{"compound": "reaction Co(acac)2* → Co(acac)* + acac* on Si-terminated CoSi2(111) precovered with 6.1 Co per nm²", "system": "1.49 nm² cell, acac: acetylacetonate", "method": "harmonic transition-state theory on r2SCAN+rVV10//rev-vdW-DF2", "remark": "the same calculation in rev-vdW-DF2 missed its lab check on clean surfaces' barriers; may include the slab's own magnetism; the barrier may be too high, as the path starts above the reactants' lowest state; may be too fast, as any rise to the separated fragments isn't counted; may be bound too weakly, as this method favours another spin", "log10(k1/s⁻¹), forward step, T = 200 °C": 8.6, "log10(k1/s⁻¹), forward step, T = 300 °C": 9.6, "log10(k1/s⁻¹), forward step, T = 400 °C": 10.3}